Crystal, Case, Functional, Remark, Result
Cl at the Σ11(113)[1-10] STGB in bcc Mo, "interstitial site, solute coverage 1.01 atoms/nm²", PBEsol + Landauer transport, the same calculation in r2SCAN missed its lab check on pure metals' clean boundaries; may not be converged, solute-induced increase in specific grain boundary resistance 0.078 fΩ m²; Sharvin-corrected specific resistance 0.895 fΩ m²; mean probability of electron backscattering at the interface 53.0 %; specific Landauer conductance (per unit area) 0.5922 ×10¹⁵ S/m²
"S atom occupying a grain-boundary interstice in hcp Ru, asymmetric 70° boundary, (10 -6 -4 1)/(8 -6 -2 -9)", "MLIP stability rank 69/76 (rank 1 most stable), solute coverage 0.99 atoms/nm²", PBEsol + Landauer transport, the same calculation in r2SCAN missed its lab check on pure metals' clean boundaries, solute-induced increase in specific grain boundary resistance 0.133 fΩ m²; Sharvin-corrected specific resistance 0.895 fΩ m²; average probability that an electron coming from the (10 -6 -4 1) grain is reflected 55.8 %; average probability that an electron coming from the (8 -6 -2 -9) grain is reflected 61.1 %; specific Landauer conductance (per unit area) 0.6527 ×10¹⁵ S/m²